Within DFT (r2SCAN), LuOF in R-3m, rhombohedral is found to have a c33 of 227.8 GPa, a c44 of 91.36 GPa, a Voigt-Reuss-Hill Poisson ratio ν_VRH of 0.304, a longitudinal wave velocity of the polycrystalline aggregate of 5.228 km s⁻¹, an aggregate shear-wave velocity V_S of 2.776 km s⁻¹ and a Debye characteristic temperature from elastic data of 399.2 K. Within rev-vdW-DF2, Pt3Se2 (platinum selenide) in R32, rhombohedral is found to have a c33 of 205.1 GPa, a c44 of 6.35 GPa, a Voigt-Reuss-Hill Poisson ratio ν_VRH of 0.424, a longitudinal wave velocity of the polycrystalline aggregate of 3.461 km s⁻¹, an aggregate shear-wave velocity V_S of 1.255 km s⁻¹ and a Debye characteristic temperature from elastic data of 158.5 K. Within HISS, LaSc2ZnN (lanthanum scandium zinc nitride) in P4/mmm, tetragonal is found to have a c33 of 195.6 GPa, a c44 of 53.68 GPa, a Voigt-Reuss-Hill Poisson ratio ν_VRH of 0.239, a longitudinal wave velocity of the polycrystalline aggregate of 5.786 km s⁻¹, an aggregate shear-wave velocity V_S of 3.388 km s⁻¹ and a Debye characteristic temperature from elastic data of 410.5 K. Within BEEF-vdW, intermetallic CoAg2Cu in P4/mmm, tetragonal is found to have a c33 of 123.7 GPa, a c44 of 56.66 GPa, a maximum site-projected spin moment of 1.839 μB, a Voigt-Reuss-Hill Poisson ratio ν_VRH of 0.337, a longitudinal wave velocity of the polycrystalline aggregate of 4.049 km s⁻¹ and an aggregate shear-wave velocity V_S of 2.009 km s⁻¹. Within DFT (PBEsol), intermetallic ZrCu6Al in P4/mmm, tetragonal (with the lattice vectors of ZrPt6Al) is found to have a c33 of 80.02 GPa, a c44 of 36.62 GPa and a Voigt-Reuss-Hill Poisson ratio ν_VRH of 0.370. Within DFT (r2SCAN), CrRu5Si4 (chromium ruthenium silicide) in P4/mmm, tetragonal (remark: not the ground state) is found to have a c33 of 456.9 GPa, a c44 of 93.34 GPa, a maximum site-projected spin moment of 2.709 μB, a Voigt-Reuss-Hill Poisson ratio ν_VRH of 0.305, a longitudinal wave velocity of the polycrystalline aggregate of 6.895 km s⁻¹ and an aggregate shear-wave velocity V_S of 3.655 km s⁻¹. Within DFT (PBEsol), Cs2SnClBr5 in I4mm is found to have a c33 of 17.17 GPa, a c44 of 7.70 GPa, a Voigt-Reuss-Hill Poisson ratio ν_VRH of 0.264, a longitudinal wave velocity of the polycrystalline aggregate of 2.102 km s⁻¹, an aggregate shear-wave velocity V_S of 1.190 km s⁻¹ and a Debye characteristic temperature from elastic data of 121.1 K. Within DFT (PBEsol), Sr2Ti2O5 (strontium titanium oxide) in P4/mmm, tetragonal is found to have a c33 of 170.7 GPa, a c44 of 67.95 GPa, a Voigt-Reuss-Hill Poisson ratio ν_VRH of 0.262, a longitudinal wave velocity of the polycrystalline aggregate of 7.024 km s⁻¹, an aggregate shear-wave velocity V_S of 3.990 km s⁻¹ and a Debye characteristic temperature from elastic data of 565.0 K. NaCrTe2 (sodium chromium telluride) in P-3m1, trigonal was studied in DFT (r2SCAN), where its c33 equals 58.81 GPa, its c44 equals 21.25 GPa, its maximum site-projected spin moment equals 3.336 μB, its Voigt-Reuss-Hill Poisson ratio ν_VRH equals 0.238, its longitudinal wave velocity of the polycrystalline aggregate equals 3.721 km s⁻¹ and its aggregate shear-wave velocity V_S equals 2.180 km s⁻¹. Within DFT (PBEsol), LuZrSbO6 in P312 is found to have a c33 of 171.4 GPa, a c44 of 86.95 GPa, a Voigt-Reuss-Hill Poisson ratio ν_VRH of 0.294, a longitudinal wave velocity of the polycrystalline aggregate of 6.084 km s⁻¹, an aggregate shear-wave velocity V_S of 3.287 km s⁻¹ and a Debye characteristic temperature from elastic data of 465.4 K. Within DFT (PBEsol), RhPdP in P4/nmm is found to have a c33 of 389.1 GPa, a c44 of 39.48 GPa, a Voigt-Reuss-Hill Poisson ratio ν_VRH of 0.356, a longitudinal wave velocity of the polycrystalline aggregate of 5.485 km s⁻¹, an aggregate shear-wave velocity V_S of 2.596 km s⁻¹ and a Debye characteristic temperature from elastic data of 360.4 K. Within DFT (PBEsol), BaAs (barium arsenide) in P-6m2, hexagonal is found to have a c33 of 52.58 GPa, a c44 of 16.93 GPa, a Voigt-Reuss-Hill Poisson ratio ν_VRH of 0.298, a longitudinal wave velocity of the polycrystalline aggregate of 3.372 km s⁻¹, an aggregate shear-wave velocity V_S of 1.807 km s⁻¹ and a Debye characteristic temperature from elastic data of 184.0 K. Within DFT (PBEsol), MgPb4S3Se2 in I4/mmm is found to have a c33 of 122.3 GPa, a c44 of 10.50 GPa, a Voigt-Reuss-Hill Poisson ratio ν_VRH of 0.294, a longitudinal wave velocity of the polycrystalline aggregate of 3.442 km s⁻¹, an aggregate shear-wave velocity V_S of 1.859 km s⁻¹ and a Debye characteristic temperature from elastic data of 209.6 K. SrNiCl6 (strontium nickel chloride) in R-3, rhombohedral was studied in DFT (r2SCAN), where its c33 equals 50.60 GPa, its c44 equals 12.90 GPa, its Voigt-Reuss-Hill Poisson ratio ν_VRH equals 0.365, its longitudinal wave velocity of the polycrystalline aggregate equals 3.616 km s⁻¹, its aggregate shear-wave velocity V_S equals 1.666 km s⁻¹ and its Debye characteristic temperature from elastic data equals 192.6 K. Mg2STe in I-42d was studied in DFT (PBEsol), where its c33 equals 56.17 GPa, its c44 equals 22.01 GPa, its Voigt-Reuss-Hill Poisson ratio ν_VRH equals 0.359, its longitudinal wave velocity of the polycrystalline aggregate equals 4.556 km s⁻¹, its aggregate shear-wave velocity V_S equals 2.139 km s⁻¹ and its Debye characteristic temperature from elastic data equals 237.8 K. Within DFT (r2SCAN), CrV2ZnN (chromium vanadium zinc nitride) in P4/mmm, tetragonal (with the lattice vectors of CrFe2ZnN) (remark: doubtful) is found to have a c33 of 317.9 GPa, a c44 of 77.87 GPa, a maximum site-projected spin moment of 1.745 μB, a Voigt-Reuss-Hill Poisson ratio ν_VRH of 0.314, a longitudinal wave velocity of the polycrystalline aggregate of 6.924 km s⁻¹ and an aggregate shear-wave velocity V_S of 3.609 km s⁻¹. Within DFT (PBEsol), intermetallic TiTa2Al2 in P4/mbm, tetragonal (with the lattice vectors of TiMo2Al2) is found to have a c33 of 308.4 GPa, a c44 of 177.1 GPa, a Voigt-Reuss-Hill Poisson ratio ν_VRH of 0.257, a longitudinal wave velocity of the polycrystalline aggregate of 6.221 km s⁻¹, an aggregate shear-wave velocity V_S of 3.558 km s⁻¹ and a Debye characteristic temperature from elastic data of 474.7 K. Al6N5As in R3, rhombohedral was studied in hybrid DFT (HSE06), where its c33 equals 314.2 GPa, its c44 equals 86.89 GPa, its Voigt-Reuss-Hill Poisson ratio ν_VRH equals 0.257, its empirically estimated Vickers hardness equals 14.90 GPa, its longitudinal wave velocity of the polycrystalline aggregate equals 9.211 km s⁻¹ and its aggregate shear-wave velocity V_S equals 5.266 km s⁻¹. SrAg2S2 in I4/mmm was studied in PBEsol+D3, where its c33 equals 142.3 GPa, its c44 equals 15.47 GPa, its Voigt-Reuss-Hill Poisson ratio ν_VRH equals 0.340, its longitudinal wave velocity of the polycrystalline aggregate equals 4.377 km s⁻¹, its aggregate shear-wave velocity V_S equals 2.156 km s⁻¹ and its Debye characteristic temperature from elastic data equals 265.8 K. Within DFT (r2SCAN), B6P3BiSb2 in P3m1, trigonal is found to have a c33 of 313.4 GPa, a c44 of 94.08 GPa, a Voigt-Reuss-Hill Poisson ratio ν_VRH of 0.174, a longitudinal wave velocity of the polycrystalline aggregate of 6.807 km s⁻¹, an aggregate shear-wave velocity V_S of 4.274 km s⁻¹ and a Debye characteristic temperature from elastic data of 565.3 K. Within DFT (r2SCAN), GdOH in R-3m, rhombohedral is found to have a c33 of 167.9 GPa, a c44 of 56.94 GPa, a maximum site-projected spin moment of 6.751 μB, a Voigt-Reuss-Hill Poisson ratio ν_VRH of 0.273, a longitudinal wave velocity of the polycrystalline aggregate of 5.100 km s⁻¹ and an aggregate shear-wave velocity V_S of 2.852 km s⁻¹. Within DFT (LDA), intermetallic Sc4CoCu3 in P4/mmm, tetragonal is found to have a c33 of 159.2 GPa, a c44 of 50.33 GPa, a Voigt-Reuss-Hill Poisson ratio ν_VRH of 0.332, a longitudinal wave velocity of the polycrystalline aggregate of 5.475 km s⁻¹, an aggregate shear-wave velocity V_S of 2.744 km s⁻¹ and a Debye characteristic temperature from elastic data of 368.4 K. Within rev-vdW-DF2, ZrSe2 (zirconium selenide) in R-3m, rhombohedral (with the lattice vectors of SnSe2) is found to have a c33 of 29.67 GPa, a c44 of 4.48 GPa and a Voigt-Reuss-Hill Poisson ratio ν_VRH of 0.261. Within DFT (PBEsol), ordered CoGa0.2Al0.8 in P4/mmm, tetragonal is found to have a c33 of 303.7 GPa, a c44 of 147.3 GPa, a Voigt-Reuss-Hill Poisson ratio ν_VRH of 0.255, a longitudinal wave velocity of the polycrystalline aggregate of 7.083 km s⁻¹, an aggregate shear-wave velocity V_S of 4.063 km s⁻¹ and a Debye characteristic temperature from elastic data of 599.1 K.